{"compound": "ScInN2", "space_group": "P3m1", "system": "(11-20) slab, thickness t = 3.5 Å", "method": "PBEsol", "electron affinity [eV]": 2.97}
{"compound": "chalcopyrite TlCuSe2", "system": "(110) slab, thickness t = 4.1 Å", "method": "revPBE", "electron affinity [eV]": 4.43}
{"compound": "Ge5S2Te3", "space_group": "Cm", "system": "(010) slab, thickness t = 8.0 Å", "method": "rSCAN", "electron affinity [eV]": 4.08}
{"compound": "GeSiO4", "space_group": "Cmmm", "system": "(010) slab, thickness t = 12.3 Å", "method": "PBE+D3", "electron affinity [eV]": 5.41}